Formula; Symmetry; Case; Theory; Result
alpha-Sn; Fd-3m; +3% biaxial strain in the (001) plane, other dimensions held; PBEsol; "mean distance to the nearest neighbour 2.889 Å; shortest distance from Sn to its first shell of neighbours 2.889 Å; longest distance from Sn to its first shell of neighbours 2.889 Å"
MgSnO3; R-3; on the lattice of MgTiO3; PBEsol; "mean distance to the nearest neighbour 1.969 Å; mean distance from the Sn site to its 6 nearest neighbours 2.042 Å"
NiCuAl2; P4/mmm; on the lattice of PtCuAl2; PBEsol; "mean distance to the nearest neighbour 2.619 Å; mean distance from the Ni site to its 12 nearest neighbours 2.707 Å"
AlBN2; P3m1; -2.25% strain along the [1-100] axis, no transverse cell relaxation; PBEsol; "mean distance to the nearest neighbour 1.625 Å; shortest distance from N to its first shell of neighbours 1.515 Å; longest distance from N to its first shell of neighbours 1.882 Å"
C15 W2Zr; -; +1% biaxial (110) strain at constant perpendicular cell length; PBEsol; "mean distance to the nearest neighbour 2.843 Å; shortest distance from W to its first shell of neighbours 2.679 Å; longest distance from W to its first shell of neighbours 2.706 Å"
zinc-blende ZnS; -; +3% biaxial (001) strain at constant perpendicular cell length; PBEsol; "mean distance to the nearest neighbour 2.367 Å; shortest distance from S to its first shell of neighbours 2.367 Å; longest distance from S to its first shell of neighbours 2.367 Å"
rock-salt NaCl; Fm-3m; +1.6% uniaxial strain along [110], other dimensions held; PBEsol; "mean distance to the nearest neighbour 2.797 Å; shortest distance from Cl to its first shell of neighbours 2.797 Å; longest distance from Cl to its first shell of neighbours 2.820 Å"
VNb2CN2; P-6m2; on the lattice of TaNb2CN2; PBEsol; "mean distance to the nearest neighbour 2.200 Å; mean distance from the V site to its 6 nearest neighbours 2.150 Å"
Al6WCu; P4/mmm; lattice fixed to that of TiWAl6; PBEsol; "mean distance to the nearest neighbour 2.681 Å; mean distance from the Cu site to its 12 nearest neighbours 2.773 Å"
RuZrN; P4/nmm; lattice fixed to that of ZrWN; PBEsol; "mean distance to the nearest neighbour 2.114 Å; mean distance from the Ru site to its 5 nearest neighbours 2.156 Å"
LaOF; R-3m; lattice fixed to that of YOF; PBEsol; "mean distance to the nearest neighbour 2.298 Å; mean distance from the La site to its 8 nearest neighbours 2.330 Å"
AlAs; -; lattice fixed to that of AlP; PBEsol; "mean distance to the nearest neighbour 2.369 Å; mean distance from the As site to its 4 nearest neighbours 2.369 Å"
AlScYN3; P3m1; -3% biaxial (0001) strain at constant perpendicular cell length; PBEsol; "mean distance to the nearest neighbour 2.162 Å; shortest distance from N to its first shell of neighbours 2.090 Å; longest distance from N to its first shell of neighbours 2.305 Å"
GaInN2; P-4m2; +2% biaxial (110) strain at constant perpendicular cell length; PBEsol; "mean distance to the nearest neighbour 2.043 Å; shortest distance from Ga to its first shell of neighbours 2.001 Å; longest distance from Ga to its first shell of neighbours 2.001 Å"
B2 RuV; Pm-3m; +5.4% [001]/[110] shear strain; r²SCAN; "mean distance to the nearest neighbour 2.520 Å; shortest distance from Ru to its first shell of neighbours 2.520 Å; longest distance from Ru to its first shell of neighbours 2.652 Å"
ZnMg3O4; Pm-3m; -3% biaxial (001) strain at constant perpendicular cell length; PBEsol; "mean distance to the nearest neighbour 2.051 Å; shortest distance from O to its first shell of neighbours 2.051 Å; longest distance from O to its first shell of neighbours 2.115 Å"